First-principles data

When a (130)-oriented surface of AlLa3O6 (Cmc21, orthorhombic) (outermost layer O, subsurface La) is calculated with DFT-r2SCAN, the surface energy per unit area is 1.16 J/m². We ran r²SCAN with HSE06 band edges on a vacant oxygen site in ordered Mg0.25Cd0.75O (Pmmm, orthorhombic) (Wyckoff 1e, x = 0, y = 0.5, z = 0) (remark: further charges may be stable) and found that its double donor level (+/2+) above Ev is 1.27 eV, its double donor level (+/2+) below Ec is 0.01 eV and its donor ionization energy (0/+) is 0.00 eV. We ran DFT-r2SCAN on Ba in dilute solid solution in β1-AlCu3 (Fm-3m, cubic) (remark: it replaces Al) and found that its solution energy referenced to the solute chemical potential at saturation is 4.66 eV and its solute misfit volume is 24.6 Å³ per solute atom. We ran DFT-r2SCAN on a neutral vacant manganese site in L12-ordered IrMn3 (Mn-rich growth conditions) and found that its defect formation enthalpy ΔHf is 2.06 eV. We ran r²SCAN with HSE06 band edges on chromium on the zinc site in Mo2Zn3O9 (P21/m, monoclinic) (Wyck. 2a, frac. coords. 0 0 0) (remark: further charges may be stable) and found that its double donor level (+/2+) above Ev is 0.62 eV, its double donor level (+/2+) below Ec is 3.87 eV, its donor level (0/+) above Ev is 3.44 eV and its donor ionization energy (0/+) is 1.05 eV. When a (10-10)-oriented surface of Cs2S2O6 (P63mc, hexagonal) (outermost layer Cs (out of CsS2), subsurface O, 2 O, 2 S (out of CsS2) and 2 O, from the bulk band edges) is calculated with DFT-r2SCAN, the EA is -0.30 eV. When a vacant germanium site in AlGeP (P3m1, trigonal) (1c position, (x, y, z) = (2/3, 1/3, 0.65)) is calculated with r²SCAN with HSE06 band edges (remark: further charges may be stable), the acceptor ionization energy (-/0) is 0.74 eV, the acceptor level (-/0) below Ec is 0.54 eV, the double acceptor level (2-/-) above Ev is 1.24 eV and the double acceptor level (2-/-) below Ec is 0.05 eV. We ran DFT-r2SCAN on interstitial nitrogen (N_i) diffusion in zincblende BAs (1+ charge state) (remark: this method missed its lab check) and found that its migration barrier in all three dimensions is 1.45 eV. We ran DD-RSH-CAM on antisite lanthanum on the gallium sublattice in GaLa2N3 (C2/c, monoclinic) and found that its donor level (0/+) above Ev is 0.76 eV and its donor ionization energy (0/+) is 1.95 eV. When a vacant calcium site in MgCa2O3 (P-3m1, trigonal) is calculated with r²SCAN with HSE06 band edges, the double acceptor level (2-/-) above Ev is 1.55 eV and the double acceptor level (2-/-) below Ec is 4.18 eV. We ran DFT-HSE06 on a (001)-oriented surface of Zn2MgF6 (P42/mnm, tetragonal) (outermost layer ZnF2, subsurface MgF2, from the bulk band edges) and found that its ionisation energy is 8.98 eV. We ran DFT-r2SCAN on a (001)-oriented surface of Au2PtRhBa8 (P2/m, monoclinic) (outermost layer a half layer of Ba, subsurface 2 Ba and RhPt) and found that its vacuum work function is 2.22 eV. When a (10-14)-oriented surface of smithsonite (ZnCO3) (outermost layer O, subsurface ZnCO, from the bulk band edges) is calculated with DFT-HSE06, the ionisation energy is 8.30 eV. When a (100)-oriented surface of Bi4Au3Nd3 (I-43d, cubic) (outermost layer NdAu, subsurface 2 Bi and, on the other side, outermost layer 2 Bi, subsurface Nd2Au2) is calculated with r²SCAN+rVV10, the surface energy averaged over both terminations is 1.17 J/m² and the half the trace of the mean surface stress tensor (tensile positive) is 0.5 N/m. When a (101)-oriented surface of Sc2Sr3O6 (I4/mmm, tetragonal) (outermost layer ScO, subsurface O) is calculated with DFT-r2SCAN, the directionally averaged tensile surface stress is 1.7 N/m. We ran r²SCAN with HSE06 band edges on fluorine on the oxygen site in Sr4Ba3O7 (Immm, orthorhombic) (4j site at (0.5, 0, 0.07), most favorable growth conditions for the defect) and found that its ΔHf (EF = E_VBM + Eg/2) is -1.10 eV.